[PBEsol] In2GeTe (I-42d), (001) in-plane biaxial strain of +1.6%: lowest optical phonon at the zone centre (negative if imaginary) = 38.33 cm⁻¹
[r²SCAN] Nb2Co (I4/mcm): lowest optical phonon at the zone centre (negative if imaginary) = 133.5 cm⁻¹
[HSE03] NbVAu2 (P4/mmm), (110) in-plane biaxial strain of -0.75%: lowest optical phonon at the zone centre (negative if imaginary) = 74.69 cm⁻¹
[rVV10] In5GaSe3S3 (P3m1), +2.25% biaxial strain in the (0001) plane: lowest optical phonon at the zone centre (negative if imaginary) = 17.40 cm⁻¹